First-principles data

| crystal | space group | theory | remark | ΔE vs. I-42m order [meV atom⁻¹] |
|---|---|---|---|---|
| AgCuAl2Se4 | Pmm2 | r2SCAN+D4 | - | -1.259 |
| ordered CdSn0.5Ge0.5As2 | C2 | GGA-PBEsol | - | -34.90 |
| ordered Mg0.25Hg0.75Se | Pmm2 | DFT-LDA | doubtful: it includes the strain energy of another functional's geometry | -2.672 |
| NaCuIn2Se4 | Ama2 | LDA (VWN) | doubtful: it includes the strain energy of another functional's geometry | 59.87 |
| ordered AlAs0.25Sb0.75 | Amm2 | GGA-PBEsol | - | 12.89 |
| Cd4AsSe2I | C2 | MACE-MPA-0+D3(BJ) (machine-learned potential) | - | -9.608 |
| YLu3Cu4C4 | Amm2 | r²SCAN | - | 0.054 |
| Cu2MoSe4 | C2 | PET-OMat-S (machine-learned potential) | doubtful: it includes the strain energy of another functional's geometry | 94.01 |